Calculated properties

[HSEsol] TaSiC2 (space group Cm), (010) surface plane, 6.5 Å film: ionization potential (IP) = 4.28 eV
[r²SCAN] GaB4As5 (space group Imm2), (100) surface, 3.5 Å film: ionization potential (IP) = 5.63 eV
[DFT-LDA] Sr2Cu2ZnO2S2 (space group I4/mmm), (100) surface, 6.0 Å film: ionization potential (IP) = 4.13 eV
[HSE] CdGeN2, (010) film, about 14 Å thick (on the ordered crystal's own axes), with Hg for the outermost Cd: ionization potential (IP) = 6.49 eV